Calculations on cubic Zn4Ni4Sr3 (I-43m) with r2SCAN meta-GGA yield an ε1 at 633 nm of -6.0 and an imaginary part of the dielectric function at 633 nm of 11. With r2SCAN meta-GGA, we obtain for TaCo4Au (F-43m) a magnitude of the spin contribution to the tantalum magnetic moment in the presence of SOC of 0.47 Bohr magnetons, a magnitude of the spin contribution to the cobalt magnetic moment in the presence of SOC of 1.78 Bohr magnetons and a total ms (with SOC) of 6.05 μB per formula unit. Calculations on triclinic C6H18HgMnN4Sb2Se5 (P-1) with r2SCAN+rVV10 yield a mean Bader charge on selenium atoms of -0.73 e. With r2SCAN meta-GGA, we obtain for Y3Ge5 (P-62c) a mean Y Bader volume of 16.3 Å3 and a mean Ge Bader volume of 24.6 Å3.